Compound  Space group  System  Method  ΔE vs. the undeformed cell [meV per atom]  Direction-averaged in-plane stress σip (positive for tension) [GPa]
VMo2Si6  Fmmm  -1.5% biaxial strain in the (100) plane  MACE-MPA-0 (machine-learned potential)  10.41  -8.520